Computed values

Formula, Symmetry, Case, Method, Remark, Result
Cd2ZnSeTe2, C222, -, r2SCAN, -, lowest optical phonon at the zone centre (negative if imaginary) 23.25 cm⁻¹; mean lattice thermal conductivity at 300 K 1.951 W/(m K); mean lattice thermal conductivity at 300 K with a single isotope of each element 1.968 W/(m K)
cubic CdO6Pb2Te, Fm-3m, -, MACE-MPA-0 (machine-learned potential), -, energy of formation -1.22 eV/atom
triclinic GeMg4P8Sn3, P1, -, HSE06, -, density 3.315 g/cm³; mean distance to the nearest neighbour 2.456 Å; lattice constant a 6.676 Å; lattice constant b 7.023 Å; lattice constant c 8.268 Å; mean distance from the P site to its 4 nearest neighbours 2.508 Å
GaAlS2Se, Cm, +1.2% uniaxial strain along [010], LDA, -, calculated band gap 1.70 eV
tetragonal Cu4In2ScTi, P4/mmm, -, HSE06, -, bulk modulus 112 GPa
TaMo2S2Se4, P3m1, -, rVV10, -, volume 20.8 Å³/atom
orthorhombic PdV5, Cmmm, -, HSE06, -, volume 13.3 Å³/atom
tetragonal LaMgNS, P4/mmm, -, LAK, -, volume 19.6 Å³/atom
indium nitride, -, "-4.5% equibiaxial strain in (10-10), other strain components zero", r2SCAN, -, mean distance to the nearest neighbour 2.099 Å; shortest distance from In to its first shell of neighbours 2.099 Å; longest distance from In to its first shell of neighbours 2.111 Å
CsRbPdH4, Pmmm, -, PBEsol, doubtful, hole mass (harmonic mean over directions) 0.732 m_e
GaAl2P2Sb, I-4m2, -3.6% uniaxial strain along [001], HSE06, -, calculated band gap 1.58 eV
triclinic O4Pb2Sn, P1, -, rVV10, without LO-TO splitting, top optical phonon 615 cm-1
tetragonal AlLaLi2O4, I-42m, -, optB88-vdW, -, elastic Debye temperature 513.7 K
orthorhombic Nb2Ti6VZn3, Cmmm, (001)-plane biaxial strain: +2.4%, r2SCAN, -, calculated band gap 0.00 eV
tetragonal BeGe2N4Zn, I-4, -, BEEF-vdW, -, hole mass (harmonic mean over directions) 0.503 m_e
hexagonal Al3Cu2Y, P6/mmm, [0001]–[11-20] shear strain: +3%, r2SCAN+SOC, -, density of states within about 0.2 eV of the Fermi level 0.237 states/eV per atom; energy relative to the unstrained cell 4.022 meV/atom; shear stress 2.612 GPa